Simulation summary

orthorhombic HfNb2TiO8 (space group Cmm2, orthorhombic), +4.5% biaxial strain in the (010) plane, other dimensions held
functional: LAK
remark: doubtful: the average over energy may be far from the value at the Fermi level itself, and can even change the other way
N(E) within ~0.4 eV of EF: 0.374 states/eV per atom

orthorhombic HfZr2NbO8 (space group Pmm2, orthorhombic)
functional: SevenNet-l3i5 (machine-learned potential)
formation energy: -3.08 eV/atom

tetragonal MnCoPd3Fe3 (space group P-4m2, tetragonal)
functional: SevenNet-l3i5 (machine-learned potential)
V/N: 13.3 Å³ per atom

tetragonal Pb2CuIn (space group P4/mmm, tetragonal), on the lattice of Pt2CuIn
functional: MACE-MPA-0 (machine-learned potential)
c44: 94.26 GPa
νH: 0.436

tetragonal NiSi2 (space group I4/mmm, tetragonal)
functional: DFT (r2SCAN)
density of states at the Fermi energy: 0.467 states/eV per atom
mean Fermi speed: 7.163 10⁵ m/s
ΔE vs. fluorite phase: 452.1 meV atom⁻¹

trigonal Sn2Mo2SSe7 (space group P3m1, trigonal), +0.8% biaxial strain in the (11-20) plane
functional: DFT-LDA
N(E) within ~0.4 eV of EF: 0.387 states/eV per atom

Mg2PdZn (space group P4/mmm), +1% uniaxial strain along [001]
functional: revPBE
V/N: 17.5 Å³ per atom

monoclinic Hf2Zr2S7Se (space group Cm, monoclinic)
functional: PET-MAD-S 1.6 (machine-learned potential)
lowest zone-centre optic mode frequency (negative when imaginary): 55.60 cm-1

SrMn2O4 (space group C2/c), +0.5% uniaxial strain along [100]
functional: DFT (PBE)
maximum local spin moment: 2.945 μ_B
strain energy: 0.051 meV atom⁻¹
uniaxial stress σ (positive in tension): 0.286 GPa

Ti3TaNb2C6 (space group P2/m)
functional: DFT (PBEsol)
N(E) within ~0.4 eV of EF: 0.296 states/eV per atom

MoGaAs (space group I4mm), -1.6% biaxial strain in the (110) plane
functional: DFT (PBE)
N(E) within ~0.2 eV of EF: 0.198 states/eV per atom
mean Fermi speed: 3.526 10⁵ m/s

pyrochlore Yb2Ti2O7
functional: DFT (PBEsol)
remark: without LO-TO splitting
ω_max(Γ): 790 cm-1